First-principles data

We ran r2SCAN on the V_C–B complex in tetragonal Ti2CN [I41/amd] (B coordinated by 6 Ti, vacancy formation energy included, referenced to α-rhombohedral B and elemental C) (remark: not checked against measurements) and found that its solution energy E_sol excluding zero-point energy is 1.03 eV. We ran rev-vdW-DF2 on r2SCAN+rVV10 geometries on one H2O molecule in a-In2O3 (lowest-energy site in one cell, centered 1.82 Å from the nearest atom of the pristine glass, shortest contact H–O 1.30 Å) (remark: not checked against measurements; a learned potential made the glass; for the intact gas, which may also react with the glass; a lower site may be missing) and found that its binding energy of the dissolved species in the host (free gas as zero, negative if bound) is 0.43 eV. When an Ir atom dissolved interstitially in amorphous ZrSiO4 (net charge 0, mean of per-cell minimum-energy sites) is calculated with DD-PBE0 on r2SCAN geometries (remark: not checked against measurements; a learned potential made the glass), the solution energy relative to an isolated Ir atom is -2.80 eV. We ran r2SCAN on Ca replacing Si in cubic NiSi2 (nickel silicide) [Fm-3m] (Δμi ≤ 0 and vacancy E_f ≥ 0 as the only bounds on the rich limits, no limits from other compounds) (remark: not checked against measurements) and found that its defect formation energy of dissolved Ca, Ni-rich chemical potentials, bulk Ca reference is 1.08 eV and its defect formation energy of dissolved Ca, Si-rich chemical potentials, bulk Ca reference is 1.24 eV.